Crystal	System	Functional	Remark	Log10 of the forward rate constant in s⁻¹ (200 °C)	Log10 of the forward rate constant in s⁻¹ (300 °C)	Log10 of the forward rate constant in s⁻¹ (400 °C)	Log10 of the reaction probability per collision from the gas (300 °C, if the layer doesn't block it)
the reaction CH3CH2I* → CH2CH2I* + H* on Ir(111) precovered with 3.1 acac per nm²	1.61 nm² cell, acac: acetylacetonate	harmonic transition-state theory on optB88-vdW//rev-vdW-DF2	the same calculation in rev-vdW-DF2 missed its lab check on clean surfaces' barriers; the layer has a lower arrangement that the search missed; the barrier may be too high, as the path starts above the reactants' lowest state; the layer rearranges into a higher form than its reference, and a lower one may exist; the search may have missed a lower arrangement of the layer	-2.3	0.2	2.0	-12.1